Computed values

monoclinic Cd<sub>4</sub>ZnS<sub>3</sub>Se<sub>2</sub> (Cm, No. 8), Cl<sub>S</sub> defect (site 1 of 3), site fraction 1/9
functional: r2SCAN meta-GGA
lattice constant a: 7.248 Å
lattice constant b: 4.186 Å
lattice constant c: 17.39 Å
mean distance from the doped site to its 4 nearest neighbours: 2.788 Å
change in volume per atom: 2.182 %

rhombohedral Ti<sub>2</sub>CN (R-3m, No. 166), P<sub>C</sub> defect, site fraction 1/7
functional: DFT-LDA
lattice constant a: 3.020 Å
lattice constant c: 14.81 Å
mean distance from the doped site to its 6 nearest neighbours: 2.289 Å
change in volume per atom: 3.697 %